Calculated properties

At the DFT-HSE06 level, the Zr$_{Hf}$–Zr$_{Hf}$ pair in monoclinic HfO$_2$ shows a pairing energy for (Zr$_{Hf}$-Zr$_{Hf}$)$^{0}$ formed from Zr$_{Hf}^{0}$ + Zr$_{Hf}^{0}$ (positive = bound) of 0.00 eV and a pairing energy for (Zr$_{Hf}$-Zr$_{Hf}$)$^{1-}$ formed from Zr$_{Hf}^{1-}$ + Zr$_{Hf}^{0}$ (positive = bound) of 0.10 eV.